We ran SevenNet-0 (machine-learned potential) on Ga2NP (R3m) (under biaxial strain of -1.5% in the (0001) plane) (remark: without LO-TO splitting) and found that its top optical phonon is 486 cm⁻¹.

We ran r2SCAN meta-GGA on BaTaO3 (P4/mmm) and found that its energy of formation is -3.14 eV per atom.

When Y2LuAlO (P4/mmm) (at a pressure of 10 GPa) is calculated with r2SCAN meta-GGA, the change in volume is -8.838 %.

When Cd4N2BrI (R-3m) is calculated with r2SCAN meta-GGA, the calculated band gap is 0.00 eV.

We ran r2SCAN+D3(BJ) on Ba3Y4O9 (R3) and found that its mean electronic relative permittivity is 3.902, its long-wavelength refractive index (mean over directions) is 1.976 and its birefringence (extraordinary less ordinary index) is 0.022.

When Al2PAs (R-3m) is calculated with GGA-PBEsol, the lowest optical phonon at the zone centre (negative if imaginary) is 86.35 cm⁻¹.

When Y2In3Ga3N8 (P3m1) is calculated with DFT-LDA, the mean electron mass is 0.13 electron masses.

We ran r2SCAN meta-GGA on NaPSe2 (R-3m) and found that its energy of formation is -0.42 eV per atom.

We ran vdW-DF-C09 on HfSnS4 (P3m1) (under biaxial strain of -1.5% in the (0001) plane) and found that its volume is 21.8 Å³ per atom.

When Hf2Pt2ZnHg (C2/m) ((001) in-plane biaxial strain of +1.6%, no out-of-plane cell relaxation) is calculated with SevenNet-l3i5 (machine-learned potential), the energy relative to the unstrained cell is 8.451 meV/atom and the mean in-plane stress, positive in tension is 4.447 GPa.

We ran rVV10 on Tl2O2FI (Pmm2) and found that its density of states within about 0.4 eV of the Fermi level is 0.177 states/eV per atom and its highest zone-centre vibration of the computed cell is 512.2 cm⁻¹.

We ran SevenNet-0 (machine-learned potential) on ScSnO2 (R-3m) and found that its lowest optical phonon at the zone centre (negative if imaginary) is -47.73 cm⁻¹.